Crystal  System  Functional  Remark  Energy relative to the wurtzite phase [meV per formula unit]
layered hexagonal phase of ZnO with aluminum on 8.33% of the cation sites and a compensating cation-vacancy concentration of 4.17% of those sites, constrained to stay flat  fully relaxed, single Zn42Al4O48 SQS  DFT-PBEsol  not checked against measurements  91.5
zinc-blende-type GaN alloyed with Ca and Nb at cation fractions of 25% and 12.5%, respectively  fully relaxed, single Ga30Ca12Nb6N48 SQS  DFT-PBEsol  not checked against measurements  37.4
planar-constrained hexagonal h-AlN with 8.33% of the cations replaced by In and 8.33% by Lu  fully relaxed, single Al40In4Lu4N48 SQS  DFT (LDA)  not checked against measurements  216.1
layered hexagonal phase of Zn0.67Mg0.33O with cerium on 2.08% of the cation sites and a compensating cation-vacancy concentration of 2.08% of those sites, constrained to stay flat  fully relaxed, single Zn30Mg16CeO48 SQS  DFT-PBEsol  not checked against measurements  53.2
calcium and tin co-doped AlN, rocksalt phase, at 16.7% and 16.7% of the cation sites, respectively  fully relaxed, single Al32Ca8Sn8N48 SQS  HSE06 on r2SCAN+rVV10 geometries  the same calculation in r2SCAN+rVV10 missed its lab check  354.5
lithium and yttrium co-doped ZnO, rocksalt phase, at 4.17% and 4.17% of the cation sites, respectively  fully relaxed, single Zn44Li2Y2O48 SQS  r2SCAN+rVV10  this method missed its lab check  111.6
zinc blende ZnO with Na on 4.17% of the cation sites and B on 4.17% of the cation sites  stress-free, one quasi-random Zn44Na2B2O48 cell  r2SCAN+rVV10  not checked against measurements  23.1
rock-salt GaN doped with 4.17 at.% Cr (cation basis)  fully relaxed, single Ga46Cr2N48 SQS  DFT (LDA)  the same calculation in r2SCAN+rVV10 missed its lab check  776.1
planar-constrained hexagonal h-GaN with 16.7% of the cations replaced by Be and 16.7% by Ti  fully relaxed, single Ga32Be8Ti8N48 SQS  r2SCAN+rVV10  not checked against measurements  310.5
zinc-blende-type GaN alloyed with Ca and Sn at cation fractions of 12.5% and 12.5%, respectively  fully relaxed, single Ga36Ca6Sn6N48 SQS  DFT-r2SCAN  not checked against measurements  16.6
zinc blende GaN with Li on 4.17% of the cation sites and Nb on 4.17% of the cation sites  stress-free, one quasi-random Ga44Li2Nb2N48 cell  r2SCAN+rVV10  not checked against measurements  45.6
cation-anion co-doped bulk Al0.75Sc0.25N in the graphite-like hexagonal phase (sheets held planar, Si replacing 4.17% of cations and C replacing 4.17% of anions)  fully relaxed, single Al34Sc12Si2C2N46 SQS  DFT-PBEsol  not checked against measurements  101.7
planar-constrained hexagonal h-AlN with 37.5% of the cations replaced by Mg and 12.5% by W  fully relaxed, single Al24Mg18W6N48 SQS  DFT-PBEsol  not checked against measurements; a structure wasn't relaxed in its final electronic state; a structure has almost no gap, so the k-mesh may be too coarse; sensitive to the k-mesh or electronic state  -4.3
indium and gadolinium co-doped AlN, rocksalt phase, at 16.7% and 16.7% of the cation sites, respectively  fully relaxed, single Al32In8Gd8N48 SQS  DFT-r2SCAN  the same calculation in r2SCAN+rVV10 missed its lab check  451.1
calcium and germanium co-doped GaN, rocksalt phase, at 4.17% and 4.17% of the cation sites, respectively  fully relaxed, single Ga44Ca2Ge2N48 SQS  HSE06 on r2SCAN+rVV10 geometries  the same calculation in r2SCAN+rVV10 missed its lab check  879.5
rock salt GaN with Ca on 4.17% of the cation sites and Sn on 4.17% of the cation sites  stress-free, one quasi-random Ga44Ca2Sn2N48 cell  HSE06 on r2SCAN+rVV10 geometries  the same calculation in r2SCAN+rVV10 missed its lab check  851.0
Y-doped rocksalt ZnO with Y on 4.17% of cation sites and charge-compensating cation vacancies on 2.08%  fully relaxed, single Zn45Y2O48 SQS  HSE06 on r2SCAN+rVV10 geometries  the same calculation in r2SCAN+rVV10 missed its lab check  215.7
zinc blende GaN with Be on 8.33% of the cation sites and Ge on 8.33% of the cation sites  stress-free, one quasi-random Ga40Be4Ge4N48 cell  HSE06 on r2SCAN+rVV10 geometries  not checked against measurements  -1.5
planar-constrained hexagonal h-ZnO with 8.33% of the cations replaced by Li and 8.33% by Al  fully relaxed, single Zn40Li4Al4O48 SQS  DFT (LDA)  not checked against measurements  74.2
planar-constrained hexagonal h-AlN with 37.5% of the cations replaced by Mg and 12.5% by Mo  fully relaxed, single Al24Mg18Mo6N48 SQS  DFT-PBEsol  not checked against measurements; an electronic state is unsure; a structure has almost no gap, so the k-mesh may be too coarse; a structure wasn't relaxed in its final electronic state; sensitive to the k-mesh or electronic state  -6.0
layered hexagonal (held flat) Al0.67Sc0.33N with C on 2.08% of the anion sites and O on 2.08% of the anion sites  stress-free, one quasi-random Al32Sc16CN46O cell  r2SCAN+rVV10  not checked against measurements  80.7
beryllium and silicon co-doped GaN, rocksalt phase, at 12.5% and 12.5% of the cation sites, respectively  fully relaxed, single Ga36Be6Si6N48 SQS  DFT-r2SCAN  the same calculation in r2SCAN+rVV10 missed its lab check  921.0
layered hexagonal phase of Zn0.67Mg0.33O with cerium on 4.17% of the cation sites and a compensating cation-vacancy concentration of 4.17% of those sites, constrained to stay flat  fully relaxed, single Zn28Mg16Ce2O48 SQS  DFT (LDA)  not checked against measurements  32.1
Ce-doped rocksalt ZnO with Ce on 2.08% of cation sites and charge-compensating cation vacancies on 2.08%  fully relaxed, single Zn46CeO48 SQS  HSE06 on r2SCAN+rVV10 geometries  the same calculation in r2SCAN+rVV10 missed its lab check  231.0